When Co substituting for Ni at the Σ9 (221)[1-10] symmetric tilt grain boundary in CsCl-type NiAl (one solute atom per 0.74 nm²) is calculated with RPBE (remark: not checked against measurements; the cut leaves faces that lie above the crystal's plain ones), the Rice-Wang change in work of separation per solute atom, solute at its most stable site on either fracture surface (negative if embrittling) is -0.07 eV.